Calculated properties

| Compound | Space group | Case | Functional | Bader charge of Sb at the site nearest the fault plane [e] | d_min(Sb–As) at the site closest to the fault plane [Å] | Sb off-site displacement (site nearest the fault plane) [Å] | Antimony Bader net charge away from the fault (bulk-like site) [e] | Shortest Sb–As bond length far from the fault [Å] | Sb off-site displacement (far from the fault plane) [Å] |
|---|---|---|---|---|---|---|---|---|---|
| GaAs | F4̄3m, cubic | Ga-site Sb at the (111) ESF, charge 0 | r2SCAN (VASP) | 0.6 | 2.722 | 0.09 | 0.6 | 2.737 | 0.04 |